{"compound": "ScVAsSe2", "space_group": "P2/m", "method": "r2SCAN+rVV10", "remark": "the magnetic order is undecided", "largest atomic moment [μB]": 2.12, "magnetisation [T]": 0.00, "size of the spin polarisation at Fermi level [%]": 0.00, "lead of parallel spins over the best other order [meV per magnetic atom]": -73}
{"compound": "Fe2GaGe", "space_group": "I4/mmm", "method": "DFT (r2SCAN)", "largest atomic moment [μB]": 2.49, "magnetisation [T]": 0.00, "size of the spin polarisation at Fermi level [%]": 0.00, "lead of parallel spins over the best other order [meV per magnetic atom]": -154}
{"compound": "monoclinic MgFeCu2", "space_group": "#8", "method": "DFT (r2SCAN)", "remark": "the magnetic order is undecided", "largest atomic moment [μB]": 2.88, "magnetisation [T]": 0.57, "size of the spin polarisation at Fermi level [%]": 24, "lead of parallel spins over the best other order [meV per magnetic atom]": 0.0}
{"compound": "rhombohedral MnBr2", "space_group": "#148", "experimental value": "MnBr2 (CdI2 type, P-3m1): ordered moment 5 μB (for Mn)", "method": "r2SCAN+U+rVV10", "remark": "the magnetic order is undecided", "largest atomic moment [μB]": 4.54, "magnetisation [T]": 0.24, "lead of parallel spins over the best other order [meV per magnetic atom]": -12}